Crystal	Symmetry	Case	Method	Result
Rh8Pt	I4/mmm	(100) surface, 8.1 Å film	r2SCAN+SOC	density of states within about 0.2 eV of the Fermi energy 1.606 states/eV per atom
tetragonal Al5Rh4Ti(110)	P4/mmm	film thickness 6.3 Å	DFT-HSE06	density of states within about 0.2 eV of the Fermi energy 0.469 states/eV per atom
rhombohedral Ag2Ca4Ga	R-3m	-	HISS	density of states within about 0.2 eV of the Fermi energy 0.447 states/eV per atom
RuIr3	P63/mmc	(10-10) surface, 9.4 Å film	DFT-r2SCAN	density of states within about 0.2 eV of the Fermi energy 1.301 states/eV per atom
RuIr	P-6m2	(11-20) surface, 6.8 Å film	GAM	density of states within about 0.2 eV of the Fermi energy 1.564 states/eV per atom
tetragonal C3Hf2V	I4/mmm	-	optB88-vdW	density of states within about 0.2 eV of the Fermi energy 0.388 states/eV per atom
CuGa2Te4	I-42m	(101) surface, 15.5 Å film	DFT-r2SCAN	density of states within about 0.2 eV of the Fermi energy 0.566 states/eV per atom
hexagonal HfZr2(10-11)	P6/mmm	film thickness 10.0 Å	MGGAC	density of states within about 0.2 eV of the Fermi energy 1.204 states/eV per atom
rhombohedral Ni2SeY2(11-20)	R-3m	film thickness 7.8 Å	r2SCAN+rVV10	density of states within about 0.2 eV of the Fermi energy 0.599 states/eV per atom; highest spin moment of any atom 0.118 μB
tetragonal Co3Ni2Pd(110)	P4/mmm	film thickness 5.3 Å	DFT-PBEsol	density of states within about 0.2 eV of the Fermi energy 1.602 states/eV per atom; spin polarisation near the Fermi level -78.92 %; highest spin moment of any atom 2.007 μB
tetragonal Pt2SrZr(110)	P4/mmm	film thickness 12.0 Å	DFT-HSE06	density of states within about 0.2 eV of the Fermi energy 0.508 states/eV per atom
orthorhombic AgPtY(010)	Cmcm	film thickness 19.0 Å	r2SCAN+SOC	density of states within about 0.2 eV of the Fermi energy 0.441 states/eV per atom
trigonal Ir2RuSi2	P-3m1	-	DFT-PBEsol	density of states within about 0.2 eV of the Fermi energy 0.545 states/eV per atom; modulus of rigidity (Hill average) 108.2 GPa; aggregate Young's modulus Y (VRH) 284.4 GPa; elastic constant C11 417.4 GPa; elastic constant C12 183.9 GPa; elastic constant C13 196.9 GPa
tetragonal BaSr(001)	I4_1/amd	film thickness 9.6 Å	N12-SX	density of states within about 0.2 eV of the Fermi energy 1.187 states/eV per atom
tetragonal NiPt2(100)	I4/mmm	film thickness 4.1 Å	N12	density of states within about 0.2 eV of the Fermi energy 1.778 states/eV per atom; spin polarisation near the Fermi level -53.53 %; highest spin moment of any atom 0.926 μB
YbCuSb2	-	(100) film, about 13 Å thick	MS-B86bl	density of states within about 0.2 eV of the Fermi energy 0.472 states/eV per atom
tetragonal AlNb2Ru3(110)	P4/mmm	film thickness 4.4 Å	MS0	density of states within about 0.2 eV of the Fermi energy 0.802 states/eV per atom
hexagonal InSn(11-20)	P-6m2	film thickness 14.6 Å	optPBE-vdW	density of states within about 0.2 eV of the Fermi energy 0.543 states/eV per atom
RuIr5Ga4	P4/mmm	-	v2-sregTM	density of states within about 0.2 eV of the Fermi energy 0.483 states/eV per atom
Ca3Cu2O5	Immm	(010) surface, 3.8 Å film	DFT-PBEsol	density of states within about 0.2 eV of the Fermi energy 0.550 states/eV per atom
L10 CoNi	P4/mmm	(110) surface, 8.6 Å film	DFT-PBEsol	density of states within about 0.2 eV of the Fermi energy 1.320 states/eV per atom; spin polarisation near the Fermi level -76.20 %; highest spin moment of any atom 1.945 μB
HfRuNiSi2	I-4m2	(100) surface, 5.7 Å film	DFT (LDA)	density of states within about 0.2 eV of the Fermi energy 0.775 states/eV per atom
tetragonal Al2LaPtRh	P4/nmm	-	r2SCAN+rVV10	density of states within about 0.2 eV of the Fermi energy 0.510 states/eV per atom
rhombohedral C3NbTa2W(11-20)	R3m	film thickness 6.2 Å	DFT-HSE06	density of states within about 0.2 eV of the Fermi energy 0.408 states/eV per atom
Ba5Sr2	R-3m	(11-20) surface, 6.8 Å film	DFT-PBEsol	density of states within about 0.2 eV of the Fermi energy 1.333 states/eV per atom
trigonal Co3Fe(10-10)	P-3m1	film thickness 6.4 Å	DFT-HSE06	density of states within about 0.2 eV of the Fermi energy 0.318 states/eV per atom; spin polarisation near the Fermi level -24.22 %; highest spin moment of any atom 3.305 μB
tetragonal Al2Co3Cu(110)	P4mm	film thickness 7.9 Å	DFT-HSE06	density of states within about 0.2 eV of the Fermi energy 0.218 states/eV per atom; spin polarisation near the Fermi level 22.09 %; highest spin moment of any atom 1.953 μB
TiV5	Cmmm	-	mTASK	density of states within about 0.2 eV of the Fermi energy 1.464 states/eV per atom
rhombohedral CoNi2Zn(11-20)	R-3m	film thickness 3.8 Å	DFT-r2SCAN	density of states within about 0.2 eV of the Fermi energy 0.822 states/eV per atom; spin polarisation near the Fermi level -57.74 %; highest spin moment of any atom 2.158 μB
Mn3Pt	Pm-3m	(111) surface, 6.2 Å film	DFT-HSE06	density of states within about 0.2 eV of the Fermi energy 0.344 states/eV per atom; spin polarisation near the Fermi level -53.94 %; highest spin moment of any atom 3.977 μB
tetragonal Cu2Sc2Sn(101)	P4/mbm	film thickness 4.7 Å	DFT-r2SCAN	density of states within about 0.2 eV of the Fermi energy 0.963 states/eV per atom
orthorhombic GaTeY2(001)	Cmcm	film thickness 4.1 Å	DFT-PBEsol	density of states within about 0.2 eV of the Fermi energy 0.697 states/eV per atom